Task: estimate the HSE06 result for the B-vacancy pair (B_Ga–V_Ga) in gallium(III) nitride (GaN) (net spin 3 μB at charge 0 and 2 μB at charge -1, in a metastable form at charge -1) (remark: the spin is unsure; such energies were too low in their lab check).
Answer: vertical emission energy if radiative (electron capture at charge 0) 1.27 eV, vertical photoionization energy (electron release from charge -1) 2.24 eV, vertical emission energy if radiative (hole capture at charge -1) 0.97 eV and vertical photoionization energy (hole release from charge 0) 1.94 eV

Task: estimate the HISS result for a Cu dopant on an In site (Cu_In) in bixbyite indium(III) oxide (on the In site with 6 O neighbours at a mean 2.18 Å, net spin 2 μB at charge 0 and 1 μB at charge -1, in a metastable form at charge -1) (remark: the host also self-traps holes; such values missed their lab check).
Answer: vertical emission energy if radiative (hole capture at charge -1) 0.76 eV and vertical photoionization energy (hole release from charge 0) 2.90 eV

Q: What does DD-r²SCAN give for an As dopant on an O site (As_O) in m-hafnia (on the O site with 3 Hf neighbours at a mean 2.08 Å, net spin 0 μB at charge +7 and 1 μB at charge +6) (remark: it has rearranged away from the named sites; one charge is never the lowest (negative U); an unsure charge correction; such values missed their lab check)?
A: The vertical emission energy if radiative (electron capture at charge +7) is 1.57 eV and the vertical photoionization energy (electron release from charge +6) is 6.37 eV.

Q: What does DD-r²SCAN give for Cd on Si's site in alpha-quartz SiO2 (space group P3221) (net spin 1 μB at charge -1 and 0 μB at charge -2) (remark: such values missed their lab check)?
A: The vertical emission energy if radiative (electron capture at charge -1) is 3.72 eV, the vertical photoionization energy (electron release from charge -2) is 7.07 eV, the vertical emission energy if radiative (hole capture at charge -2) is 3.51 eV and the vertical photoionization energy (hole release from charge -1) is 6.86 eV.